[r2SCAN] Sn8Ge15RuO48 [P1]: calculated density = 5.01 g/cm^3, decomposition energy (negative if stable) = 111 meV/atom, E_coh = 4.85 eV atom⁻¹